Calculated properties

formula  space group  method  static dielectric constant κ
ordered Ge0.5Si0.5C  P3m1  r2SCAN  10.2